First-principles data

r2SCAN ΔSCF gives an O atom (of a hydroxyl; neighbours Ga at 2.15 Å (which has 3 O), In at 2.30 Å (5 O), In at 2.40 Å (6 O); H at 0.973 Å; 0.97 Å from the defect) at interstitial H (charge -1; as a hydroxyl; nearest metals In at 2.5 Å, Ga at 2.6 Å, Ga at 2.7 Å, In at 2.8 Å and Ga at 2.9 Å) in amorphous InGaZnO4 (remark: a learned potential made the glass; metals trap two of the electrons, and in HSE06 such forms are almost never as stable as charge +1; without the cell's charged background, about 0.2 eV higher per unit of positive charge) an O 1s BE shift vs. mean O BE of the defect-free film of 1.62 eV.